Computed values

N solute at the bcc W Σ7 (321)[-111] STGB (1.06 solute atoms/nm²) was studied in RPBE (remark: the same calculation in r2SCAN missed its lab check), where its segregation energy from its most stable site in bulk W (negative if bound) (most stable site) equals -2.14 eV.